First-principles data

Ba3AlSb2SO8 (No. 8), middle dopant–dopant configuration by HSEsol -> DOS within ~0.4 eV of E_F 0.075 states/eV per atom
Ga3B15P16O2 (No. 143), distant dopant pair by BEEF-vdW -> DOS within ~0.4 eV of E_F 0.102 states/eV per atom
W3Mo5 (No. 25) by r2SCAN+SOC -> DOS within ~0.4 eV of E_F 0.520 states/eV per atom
Ge3Bi2Te6 (No. 1), aluminum substituting for germanium (site 3 of 3), 1 in every 9 substituted by r2SCAN+rVV10 -> DOS within ~0.4 eV of E_F 0.182 states/eV per atom